DFT results

W3Rh5 (Amm2, #38) by r²SCAN => resistivity times mean free path along worst axis 12.0 ×10⁻¹⁶ Ω m²
TlWSbO6 (Ima2) by r²SCAN => electrons per atom (filled shells, Sb 5s) 0.6, band centre from the valence band top (filled shells, Sb 5s) -8.14 eV, electrons per atom (filled shells, Sb 5p) 1.0, band centre from the valence band top (filled shells, Sb 5p) -4.81 eV, electrons per atom (filled shells, O 2p) 4.9, band centre from the valence band top (filled shells, O 2p) -2.31 eV
Sr3Ni4Cu4 (I-43m, #217) by r²SCAN => nearest neighbours (Ni–Cu) 2.39 Å, nearest neighbours (Sr–Cu) 3.04 Å
KPtTeO6 (P312, #149) by r²SCAN => states at the Fermi level 0.12 per eV per atom
C2H5Cl3O (Pca2_1, #29) by r²SCAN+rVV10 => electron mass (along c) 7.9 m_e, electron mass (along a) 26 m_e, electron mass (along b) 35 m_e
K2MoOCl5 (Pnma, #62) by r²SCAN+U+rVV10 => mean Bader basin volume (K) 20.8 Å³, mean Bader basin volume (Mo) 11.3 Å³, mean Bader basin volume (O) 17.2 Å³, mean Bader basin volume (Cl) 29.7 Å³
ScPd5In4 (P4/mmm, #123) by r²SCAN => shear modulus 35.5 GPa, Young's modulus 97.5 GPa, Poisson ratio 0.37, density 9.82 g/cm³, hydrostatic bulk modulus 130 GPa, universal anisotropy index 2.0
Ti8GaSb2 (C2/m, #12) by r²SCAN => mean Bader basin volume (Ti) 14.5 Å³, mean Bader basin volume (Ga) 22.8 Å³, mean Bader basin volume (Sb) 29.2 Å³
C15H10F2O (P-1, #2) by r²SCAN+rVV10 => electron density of states mass 3.4 m_e, effective density of conduction states at 300 K 1.5e+20 per cm³, distance to the next conduction band 0.35 eV, hole mass 4.3 m_e, hole density of states mass 5.7 m_e, effective density of valence states at 300 K 3.4e+20 per cm³
D019 MgCd3 by r²SCAN => plasma frequency 6.60 eV, rms Fermi velocity 11.1 ×10⁵ m/s, resistivity times mean free path 13.2 ×10⁻¹⁶ Ω m², lowest plasma frequency 6.56 eV, highest plasma frequency 6.68 eV, resistivity times mean free path along best axis 12.8 ×10⁻¹⁶ Ω m²
La6CoPd3 (P21/c) by r²SCAN => electrons per atom (filled shells, Pd 4d) 9.2, band centre from the Fermi level (filled shells, Pd 4d) -3.54 eV
Na3SmMn3O3(AsO4)3 (P6_3/m, #176) by r²SCAN+U => electrons per atom (filled shells, Sm 5d) 1.1, band centre from the valence band top (filled shells, Sm 5d) -4.31 eV, electrons per atom (filled shells, Mn 3d) 4.9, band centre from the valence band top (filled shells, Mn 3d) -3.62 eV, electrons per atom (filled shells, As 4s) 0.5, band centre from the valence band top (filled shells, As 4s) -9.71 eV
FeRh5Ga2 (I4/mmm, #139) by r²SCAN => shear modulus 96.9 GPa, Young's modulus 254 GPa, Poisson ratio 0.31, density 10.8 g/cm³, hydrostatic bulk modulus 225 GPa, universal anisotropy index 0.90
HfMnRuPt (F-43m, #216) by r²SCAN => reflectance (450 nm) 46 %, reflectance (550 nm) 49 %, reflectance (633 nm) 48 %, reflectance (650 nm) 49 %
BaZnBe2F8 (C2/m, #12) by r²SCAN => mean Bader basin volume (Ba) 24.8 Å³, mean Bader basin volume (Zn) 8.5 Å³, mean Bader basin volume (Be) 1.3 Å³, mean Bader basin volume (F) 15.2 Å³
CaZrMn4Si4 (P4/mmm, #123) by r²SCAN => absorption of a small sphere in water (400 to 700 nm) 15 μm²/μm³, absorption of a small sphere in water (700 to 1350 nm) 4.8 μm²/μm³
GdPdZn (P-62m) by r²SCAN => plasma frequency 2.79 eV, rms Fermi velocity 3.03 ×10⁵ m/s, resistivity times mean free path 21.0 ×10⁻¹⁶ Ω m², lowest plasma frequency 2.42 eV, highest plasma frequency 3.40 eV, resistivity times mean free path along best axis 15.3 ×10⁻¹⁶ Ω m²
NaAg2ThCl8 (P2/m, #10) by r²SCAN+rVV10 => nearest neighbours (Ag–Cl) 2.51 Å, nearest neighbours (Th–Cl) 2.66 Å, nearest neighbours (Na–Cl) 2.72 Å
SrCuZn (P-6m2) by r²SCAN => mean Bader charge (Sr) 1.34 e, mean Bader charge (Cu) -0.79 e, mean Bader charge (Zn) -0.55 e
La2Co2Ge2C (C2/m, #12) by HSE => calculated band gap 0.00 eV
YSc4 (I4/mmm, #139) by r²SCAN => unscreened plasma energy of free electrons 2.44 eV, least unscreened plasma energy over polarisations 1.48 eV, lowest plasmon 12.69 eV, plasmonic quality −ε1/ε2 at 633 nm 0.20, sunlight absorbed by an opaque piece 47 %, daylight through a 10 nm film 37 %
Ag5Ga4Sn (C2/m) by r²SCAN => nearest neighbours (Ag–Ga) 2.70 Å, nearest neighbours (Ga–Sn) 2.84 Å
Li2CaThTe4 (P2/m, #10) by r²SCAN+rVV10 => distance to the next valence band 0.11 eV
BaZnGe (P63/mmc) by r²SCAN => bulk modulus 45 GPa